First-principles data

Compound & Space group & Functional & Modulus of elasticity in shear [GPa] & Young's modulus E [GPa] \\
\hline
1T-HfSe2 & P-3m1 & r2SCAN+rVV10 & 25 & 61 \\
tetragonal Ba5Pt2Ga2O5 & P4/mmm & r²SCAN & 39 & 103 \\